Computed values

At the transition-state theory on r2SCAN+rVV10 level, the reaction O-Hf(NEtMe)3* + glycol → O-Hf(NEtMe)2(OCH2CH2OH)* + HNEtMe (co-reactant's ligand exchange; following O-H* + Hf(NEtMe)4 → O-Hf(NEtMe)3* + HNEtMe; the grafted Hf is bonded to one O and one OH of the surface) on α-cristobalite SiO2(101) with 4.9 single silanols per nm² (1.63 nm² cell) (remark: this method missed its lab check on barriers) shows a log10 of the rate constant of crossing the barrier in s⁻¹ (from the adsorbed state, 100 °C) of 11.2, a log10 of the rate constant of crossing the barrier in s⁻¹ (from the adsorbed state, 200 °C) of 11.4, a log10 of the rate constant of crossing the barrier in s⁻¹ (from the adsorbed state, 300 °C) of 11.6 and a log10 of the rate constant of crossing the barrier in s⁻¹ (from the adsorbed state, 400 °C) of 11.7.